Calculated properties

compound; symmetry; system; method; work function [eV]
CrB-type ScGa; -; (010) surface plane; DFT (r2SCAN); 3.27
Tm2CoIn8; P4/mmm; (101) surface plane, no spin; DFT (PBEsol); 3.86
C15 HfW2; Fd-3m; (211) surface; DFT (r2SCAN); 4.03
Ca5Au3; I4/mcm; (112) surface; r²SCAN+rVV10; 2.83
Pd3Pt2; I4/mmm; (103) surface; DFT (r2SCAN); 5.17
ScZr2Ga2; P4/mbm; (111) surface plane; DFT (r2SCAN); 3.97
Pd5Al6; Immm; (001) surface plane; DFT (r2SCAN); 4.73
Ta2VC3; C2/m; (131) surface plane; DFT (r2SCAN); 3.78